AsAuBa (P63/mmc) | HSEsol | computed VBM–CBM gap: 0.00 eV
CuLuTe2 (P3m1) | HSE06 | computed VBM–CBM gap: 1.28 eV
thallium lead trichloride (Cmcm) | HSE06 | computed VBM–CBM gap: 3.61 eV
InKS2 (P41212) | HSE06 | computed VBM–CBM gap: 3.06 eV
InKSn2 (I-42d) | HSE06 | computed VBM–CBM gap: 0.54 eV
Lu4O5S (P2/m) | PBE | computed VBM–CBM gap: 2.17 eV
CeMgNP (R-3m) | HSE06 | computed VBM–CBM gap: 1.75 eV
AlBCSc (P-3m1) | r²SCAN | computed VBM–CBM gap: 0.00 eV
vanadium monosulfide (I41md) | PBE | computed VBM–CBM gap: 0.00 eV
Fr2PdBr4 (I4/mmm) | r²SCAN | computed VBM–CBM gap: 1.77 eV
CsF3Pd (P63/mmc) | r²SCAN | computed VBM–CBM gap: 2.01 eV
LuO6Sr2Ta (I4/m) | r²SCANh | computed VBM–CBM gap: 5.19 eV
LiLaSiO4 (Pna21) | HSE06 | computed VBM–CBM gap: 6.43 eV
AgBr9 (C2) | HSE06 | computed VBM–CBM gap: 1.88 eV
BaGa2Te4 (I422) | HSE06 | computed VBM–CBM gap: 1.13 eV
GaNiTb (P-62m) | PBE (remark: 4f levels left out) | computed VBM–CBM gap: 0.00 eV
BrFYb (P4/nmm) | HSE06 | computed VBM–CBM gap: 3.21 eV
Li2CdSiS4 (Pc) | HSEsol | computed VBM–CBM gap: 4.30 eV; vs experimental value: Li2CdSiS4 (orthorhombic, Pmn21): band gap 3.76 eV
skutterudite iridium triphosphide (Im-3) | r²SCAN | computed VBM–CBM gap: 0.31 eV
SnBrF (Cmce) | GW (G₀W₀@r²SCAN) | computed VBM–CBM gap: 4.33 eV
As2CdMg2 (Pm) | HSE06 | computed VBM–CBM gap: 0.49 eV
Co2KS4Sc (P-3m1) | r²SCAN | computed VBM–CBM gap: 0.99 eV
Be4CuTi (Cmmm) | r²SCAN | computed VBM–CBM gap: 0.00 eV
ordered LiMg0.5Zn0.5As (I-42d) | HSE06 | computed VBM–CBM gap: 1.77 eV
GaScZn (P-6m2) | r²SCAN | computed VBM–CBM gap: 0.00 eV
KCuMoS4 (P4/n) | HSE06 | computed VBM–CBM gap: 1.63 eV
Ca2Ni7 (R-3m) | r²SCAN | computed VBM–CBM gap: 0.00 eV
La2MgRu3 (P63/mmc), spin polarization neglected | r²SCAN | computed VBM–CBM gap: 0.00 eV
Br4F6Pb5 (I4/mmm) | r²SCAN | computed VBM–CBM gap: 3.19 eV
AsMnTl (P4/nmm) | PBE | computed VBM–CBM gap: 0.00 eV
Cu3Mo4Te8Br3 (R3) | r²SCAN | computed VBM–CBM gap: 0.86 eV
radium azide (P21/m) | HSE06 | computed VBM–CBM gap: 5.22 eV